NbSe₂Br₂ (#2)
functional: phonons at Γ and the response to a field (r2SCAN+rVV10)
total (electronic + ionic) dielectric constant passed to AMSET: 7.3
effective polar phonon energy: 22 meV